At the rigid-ion Morse (force field) level, MgO2Sr (space group P4/mmm, no. 123) shows a bulk modulus B of 96 GPa.
At the GGA-PBEsol level, MoNbRhTi (space group F-43m, no. 216) shows a bulk modulus B of 223 GPa.
At the GGA-PBEsol level, CNNbTi (space group P4/mmm, no. 123) shows a bulk modulus B of 308 GPa.
According to GGA-PBE, face-centered cubic Sr has a bulk modulus B of 12 GPa. When Sr (Fm-3m) is measured, the bulk modulus is 11.6 GPa (300 K).
At the PET-OMat-S (machine-learned potential) level, NTaV (space group P3m1, no. 156) shows a bulk modulus B of 235 GPa.
According to GGA-PBEsol, SiGe (space group P-6m2) (-1.2% biaxial strain in the (10-10) plane) has a bulk modulus B of 88 GPa.
At the LDA level, 3C-Ag shows a bulk modulus B of 137 GPa. In the lab, it shows a bulk modulus of 103.6 GPa.
At the GGA-PBEsol level, hexagonal close-packed Ru (6 GPa) shows a bulk modulus B of 380 GPa. In the lab, Ru (hcp, P63/mmc) at ambient pressure shows a bulk modulus of 320.8 GPa.
According to GGA-PBEsol, Li3Na (space group Fm-3m, no. 225) has a bulk modulus B of 12 GPa.
According to GGA-PBEsol, zinc-blende InP (space group F-43m) has a bulk modulus B of 67 GPa. Experimentally, InP (F-43m) has a bulk modulus of 71 GPa (cubic).
At the GGA-PBE level, Al2AsSb (space group P-4m2, no. 115) shows a bulk modulus B of 58 GPa.
According to PET-OMAD-S (machine-learned potential), AuMg4Rh3 (space group Im-3m, no. 229) has a bulk modulus B of 116 GPa.
According to GGA-PBEsol, C2SiTi (space group R3m, no. 160) (ε_biax = -0.75% in the (0001) plane) has a bulk modulus B of 197 GPa.
At the PET-OMAD-S (machine-learned potential) level, half-Heusler GePtTi (12 GPa) shows a bulk modulus B of 216 GPa.
According to PET-OMat-S (machine-learned potential), Al5Nb3 (space group P4/mmm, no. 123) has a bulk modulus B of 136 GPa.
According to GGA-PBEsol, IO3Rb (space group R3m, no. 160) has a bulk modulus B of 28 GPa.
According to PET-OMat-S (machine-learned potential), ZrWC2 (space group P-6m2) has a bulk modulus B of 267 GPa.
According to PET-OMAD-S (machine-learned potential), AuCu3-type In3Sc has a bulk modulus B of 63 GPa.
According to GGA-PBEsol, α-Ti (space group P63/mmc) has a bulk modulus B of 119 GPa. Experiment gives Ti (P63/mmc) a bulk modulus of 108 GPa (polycrystal, annealed, commercial purity).
According to GGA-PBEsol, B2 AgSc has a bulk modulus B of 92 GPa.
According to GGA-PBEsol, Co2GaNb (space group P4/mmm, no. 123) has a bulk modulus B of 216 GPa.
According to GGA-PBEsol, chalcopyrite GaLiSe2 has a bulk modulus B of 39 GPa.
At the GGA-PBEsol level, wurtzite CdTe shows a bulk modulus B of 42 GPa. Experimentally, CdTe (zincblende, F-43m) has a bulk modulus of 42 GPa.
According to GGA-PBEsol, ruarsite (RuAsS) (space group P21/c) has a bulk modulus B of 173 GPa.
At the GGA-PBEsol level, rhombohedral Ni3S2 shows a bulk modulus B of 148 GPa.
According to GGA-PBEsol, CaSn (space group Cmcm, no. 63) has a bulk modulus B of 42 GPa.
At the GGA-PBEsol level, Pb2Si (space group Fm-3m, no. 225) shows a bulk modulus B of 47 GPa.
According to GGA-PBEsol, RuMoCSi (space group P3m1) has a bulk modulus B of 261 GPa.
According to PET-OMAD-S (machine-learned potential), CuRh (space group P4/mmm) has a bulk modulus B of 219 GPa.
According to GGA-PBEsol, CsCl-type CsI (space group Pm-3m) has a bulk modulus B of 13 GPa. Experiment gives CsI (Pm-3m) a bulk modulus of 13 GPa (cubic, 293 K, polycrystalline average calculated from single-crystal elastic data).
At the GGA-PBE level, rocksalt IK shows a bulk modulus B of 11 GPa. Experimentally, IK (Fm-3m) has a bulk modulus of 11.76 GPa (298 K, compressibility).
According to GGA-PBEsol, defect chalcopyrite Al2HgSe4 has a bulk modulus B of 37 GPa. In experiments on it, the bulk modulus is 66 GPa (defect chalcopyrite, second-order Birch-Murnaghan fit, high-pressure X-ray diffraction).